[Co(C<sub>5</sub>H<sub>7</sub>O<sub>2</sub>)(OH)(H<sub>2</sub>O)<sub>3</sub>]⁺ cation in water, octahedral, singlet, ligand bound by 2 carbonyl O; ligand, in any protonation state: acetylacetonate | B3LYP-D4/C-PCM with no outer waters | shortest bond length from Co to the ligand's carbonyl O 1.858 Å | longest bond length from Co to the ligand's carbonyl O 1.863 Å | bond length from Co to hydroxide 1.844 Å | shortest bond length from Co to water 1.974 Å | longest bond length from Co to water 2.005 Å